Calculated properties

crystal	case	theory	remark	result
a-In–Ga–Zn–O with cation ratio In:Ga:Zn = 1:4:1	O atom (neighbours Ga at 1.80 Å (which has 4 O), Zn at 1.94 Å (4 O), In at 2.09 Å (5 O)), quenched structure 5, no defects, broadening of 1 eV, energy axis shifted so the ZnO peak matches experiment	LAK with a full core hole on r²SCAN geometries	not checked against measurements; a learned potential made the glass	peak cross-section of the O K-edge absorption (1st of 2 peaks) 1.00 Mb; peak cross-section of the O K-edge absorption (2nd of 2 peaks) 0.69 Mb
amorphous gallium zinc oxide with an atomic Ga:Zn ratio of 1:2	O atom (neighbours Ga at 1.89 Å (which has 3 O), Ga at 1.89 Å (5 O), Zn at 1.96 Å (4 O); 3.18 Å from the defect) at an O vacancy (charge 0; the missing O was bonded to 2 Ga and 1 Zn; nearest metals Zn at 1.5 Å, Ga at 1.9 Å, Ga at 2.4 Å, Ga at 2.9 Å and Zn at 3.2 Å), 1 eV broadening applied, energy calibrant: measured ZnO peak	r²SCAN with half a core hole	not checked against measurements; a learned potential made the glass; includes a lasting rearrangement of the glass	peak cross-section of the O K-edge absorption (1st of 3 peaks) 1.05 Mb; peak cross-section of the O K-edge absorption (2nd of 3 peaks) 1.14 Mb; peak cross-section of the O K-edge absorption (3rd of 3 peaks) 0.55 Mb
amorphous InGaZnO4 with a low mass density of 5.53 g cm⁻³	O atom (of a hydroxyl; neighbours Zn at 1.97 Å (which has 4 O), Ga at 2.21 Å (5 O), In at 2.25 Å (6 O); H at 0.968 Å; 0.97 Å from the defect) at interstitial H (charge +1; as a hydroxyl; nearest metals Zn at 2.5 Å, Ga at 2.7 Å, In at 2.8 Å, Zn at 2.9 Å and Zn at 3.0 Å), 1 eV broadening applied, energy calibrant: measured ZnO peak	r²SCAN with half a core hole	not checked against measurements; a learned potential made the glass	peak cross-section of the O K-edge absorption (1st of 3 peaks) 1.28 Mb; peak cross-section of the O K-edge absorption (2nd of 3 peaks) 0.90 Mb; peak cross-section of the O K-edge absorption (3rd of 3 peaks) 0.82 Mb
amorphous In-Zn oxide (In:Zn = 2:1)	O atom (neighbours In at 2.09 Å (which has 5 O), In at 2.17 Å (5 O), In at 2.19 Å (6 O), In at 2.35 Å (6 O)), defect-free, quenched sample 7, 1 eV broadening, energy scale calibrated to ZnO's measured peak	r²SCAN with half a core hole	not checked against measurements; a learned potential made the glass	peak cross-section of the O K-edge absorption (1st of 2 peaks) 1.33 Mb; peak cross-section of the O K-edge absorption (2nd of 2 peaks) 0.88 Mb